GAM run on lanthanum scandium copper oxide (LaScCu2O4) (#164) finished: volume = 16 Å³ per atom
DD-r²SCANH run on vanadium molybdenum oxide (V2MoO8) (#35), uniaxially strained by -0.75% along [100] finished: computed smallest direct gap = 2.811 eV